niobium nitride (NbN) (P-6m2), Rh_Nb defect
functional: r2SCAN
partial charge on rhodium from Bader analysis: 0.09 e
atomic magnetic moment of rhodium: 0 μ_B
Ω_rel: 0.0 Å³
minimum Rh-N distance: 2.16 angstrom
minimum Rh-Nb distance: 2.59 angstrom